Formula; Symmetry; System; Method; Remark; ΔHf [eV atom⁻¹]; experiment
Au6CuIn2; P42/mnm; -; optB88-vdW; doubtful: it includes the strain energy of another functional's geometry; -0.1; -
MnPt2Ni9; P-3m1; -; r2SCAN meta-GGA; doubtful: it includes the strain energy of another functional's geometry; -0.1; -
Ba2SrReO6; I4/m; -; MACE-MPA-0 (machine-learned potential); -; -2.6; -
La2Rh2Pd; P4/mbm; -; r2SCAN meta-GGA; -; -0.7; -
Hf3ScZn2Al6; R3m; -; GGA-PBEsol; -; -0.4; -
MgZn2N2; P-3m1; -; r2SCAN meta-GGA; -; -0.3; -
TiRuRhAl; F-43m; -; PET-OMAD-S (machine-learned potential); -; -0.9; -
Cs4IrS4; C2/m; -; SevenNet-0 (machine-learned potential); "not the ground state; doubtful: it relaxed to a cell whose proportions differ from the given one's by over 8%"; -0.8; -
Zn5NiSe8; F-43m; -; GGA-PBEsol; -; -0.2; -
Sc2NO; C2/c; -; BEEF-vdW; doubtful: it includes the strain energy of another functional's geometry; -2.5; -
K2OsO2F4; C2/m; -; r2SCAN meta-GGA; -; -2.2; -
PtPd2In; P4/mmm; -; GGA-PBEsol; -; -0.4; -
YScNi2Zn; Imm2; -; DFT-LDA; doubtful: it includes the strain energy of another functional's geometry; -0.5; -
ordered Mg0.25Cd0.25Zn0.5Se0.75S0.25; Cm; -; MACE-MPA-0 (machine-learned potential); -; -0.8; -
Ir4CuAuZn6; C2/m; -; HSE06 hybrid DFT; -; -0.3; -
AgCu2; I4/mmm; -; mBEEF; doubtful: it includes the strain energy of another functional's geometry; 0.1; -
Ti6C3O2; C2/m; -; SCAN+rVV10; doubtful: it includes the strain energy of another functional's geometry; -1.8; -
TaNi; P4/nmm; -; MACE-MPA-0 (machine-learned potential); -; -0.2; -
HfNb2Zr3GeSi2; Amm2; -; AM05; doubtful: it includes the strain energy of another functional's geometry; -0.6; -
HfSeHBr; R3m; -; r2SCAN+SOC; doubtful: it includes the strain energy of another functional's geometry; -1.3; -
ordered In0.2Al0.8As0.6Sb0.4; C2; -; PET-OMat-S (machine-learned potential); -; -0.3; -
Mo4Se6TeS; P1; -; r2SCAN+D3(BJ); -; -0.6; -
Cd3Mg2ZnSe5Te; Cm; -; GGA-PBEsol; -; -0.7; -
GeSb2Te4; Pbam; ultrathin sheet, 1 layer; rev-vdW-DF2; -; 0.1; -
Ba2F5; Ibam; -; HSE06 hybrid DFT; -; -3.3; -
Rb2Hg3Sn2S8; P-1; -; GGA-PBEsol; -; -0.5; -
TlI-type TlBr; -; ultrathin sheet, 1 layer; rev-vdW-DF2; -; -0.9; -
Mg3Rh2NiIn3; P-62m; -; SevenNet-l3i5 (machine-learned potential); -; -0.3; -
Ga4Al2PAs5; R3; -; WC; doubtful: it includes the strain energy of another functional's geometry; -0.4; -
Ti3C; Immm; -; PET-MAD-S 1.6 (machine-learned potential); -; -0.5; -
PuSb; Fm-3m; -; GGA-PBEsol; doubtful; -0.7; formation enthalpy = -150 kJ/mol (298 K)
Ru3Rh2Co7; P3m1; -; rMS-RPBEl; doubtful: it includes the strain energy of another functional's geometry; 0.1; -